Computed values

crystal & case & method & remark & result \\
\hline
the reaction MoO2Br2* → MoO2Br* + Br* on Mo(110) precovered with 3.6 Br per nm² & 1.12 nm² cell & RPBE//rev-vdW-DF2 & the saddle has no imaginary mode on a rigid slab; the layer rearranges into a higher form than its reference, and a lower one may exist & energy of the activated complex relative to the reactant in the gas phase -2.21 eV; transition-state energy relative to that on the clean surface, both referenced to the gas phase 0.86 eV \\
reaction RuCp2* → Ru(cyclo[CCHCHCHCH])(Cp)* + H* on Ru(0001) precovered with 10.1 H per nm² & 1.59 nm² cell & optB88-vdW//rev-vdW-DF2 & the same calculation in rev-vdW-DF2 missed its lab check on clean surfaces' barriers; the search may have missed a lower arrangement of the layer; any barrier to entering the layer is left out & energy of the activated complex relative to the reactant in the gas phase -0.68 eV \\